Calculated properties

O vacancy near the interface of HfO2/SiO2 on Si(001) (model 2), amorphous SiO2 at its second interface with HfO2 (interface 3), 2.8 Å into the SiO2, Si coordination 2 by TASK (remark: one site in one model; one charge is only metastable; the carrier is trapped on other atoms nearby; its rebonding leaves an atom further out short of a bond; the defect moves or rebonds away from this site; not converged with the cell's size; the same calculation in HSE06 missed its lab check) => thermodynamic charge-state transition energy (+1/0) from the top of the silicon valence band -2.59 eV
Si vacancy with 2 added H atoms near the Si4O5N2/Si(001) interface, in the silicon, 3.4 Å away from interface 1 by HISS (remark: one site in one model; one charge is only metastable; the same calculation in HSE06 missed its lab check) => thermodynamic charge-state transition energy (+2/+1) from the top of the silicon valence band -0.18 eV, thermodynamic charge-state transition energy (-1/-2) from the top of the silicon valence band 1.70 eV
O-vacancy center plus extra H in the near-interface region of the SiO2/Si(001) structure, distance from interface 1 into the amorphous SiO2: 0.5 Å by DFT-HSE06 (remark: one site in one model; this method missed its lab check) => thermodynamic charge-state transition energy (+1/0) from the top of the silicon valence band 0.97 eV, thermodynamic charge-state transition energy (0/-1) from the top of the silicon valence band 0.99 eV